Calculations on B2 FeSi with PBEsol+DMFT yield a max. long-lived d moment (PM state) of 0.093 μ_B, a largest instantaneous d-shell moment m_inst of 1.553 μ_B and an effective mass enhancement of 1.307.
With PBEsol+DMFT, we obtain for CrCo₆Sn (P4/mmm, No. 123) a max. long-lived d moment (PM state) of 0.374 μ_B, a largest instantaneous d-shell moment m_inst of 2.043 μ_B and an effective mass enhancement of 1.677.
Calculations on HfGeW₂Si₂ (Amm2, No. 38) with r²SCAN+SOC (remark: doubtful: it includes the strain energy of another functional's geometry) yield a ΔE_f of 0.12 eV atom⁻¹.
With r²SCAN, we obtain for Sn₃SeTe₂ (P3̄m1, No. 164) (uniaxial strain ε = -0.5% along [0001]) a lowest q = 0 optical phonon frequency ν_opt (minus sign if imaginary) of -58.99 1/cm.
With PBEsol+DMFT, we obtain for MoFeIrGe (R3m, No. 160) a calculated E_gap of 0.00 eV.
Calculations on ZrTeClI (R3m) with r²SCAN+D3(BJ) yield an electron effective mass m* of 1.15 m_0.
Calculations on BaFe₄O₇ (P6₃/m, No. 176) (uniaxial strain ε = +2.25% along [11̄00]) with PBEsol+DMFT (remark: not the ground state) yield a max. long-lived d moment (PM state) of 4.724 μ_B and a largest instantaneous d-shell moment m_inst of 4.749 μ_B.
With PET-OMAD-S (machine-learned potential), we obtain for Cd5S4Se (R3m) (-1% biaxial strain in the (0001) plane) a volume of 25.1 Å^3/atom.
With GGA-PBEsol, we obtain for TaPt₂Al₅ (I4/mmm, No. 139) (lattice parameters set to TaNi₂Al₅ values) a density of states N(E) averaged over approximately E_F ± 0.2 eV of 0.383 states/eV per atom, a G_VRH of 93.09 GPa, a VRH-averaged elastic modulus E of 246.9 GPa, an elastic constant C11 of 329.6 GPa, an elastic constant C12 of 153.3 GPa and an elastic constant C13 of 213.7 GPa.
Calculations on SrCaMgAl₇ (P4̄m2, No. 115) (external pressure of 2 GPa) with r²SCAN yield a cell length a of 4.343 Å, a c-axis length of 22.74 Å, a mass density of 2.640 g/cm³, a mean distance to the closest neighbouring atom of 2.754 Å, a minimum first-shell coordination distance d_min of Ca of 3.305 Å and a longest Ca bond length in the first coordination shell of 3.620 Å.
With r²SCAN, we obtain for CoNi₃ (I4/mmm, No. 139) a transverse elastic wave velocity in the polycrystal of 3.384 km s⁻¹ and a Debye temperature derived from elastic moduli of 512.1 K.
Calculations on RuRhP (F4̄3m, No. 216) with DFT-LDA yield a volume of 13.5 Å^3/atom.